First-principles data

GaAl3As2P2 (Pm), -4.5% uniaxial strain along [010], other dimensions held by HSE06@PBE → theoretical band gap E_g 1.68 eV
C28H20N2O2S2 (P21/c), at 2 GPa by DD-r2SCANH → theoretical band gap E_g 2.31 eV
ZrTaTi2V2Ru2 (P-4m2) by PBEsol+DMFT → theoretical band gap E_g 0.00 eV
Ta3N5 (Cmcm), +1.5% uniaxial strain along [001] by mTASK → theoretical band gap E_g 1.93 eV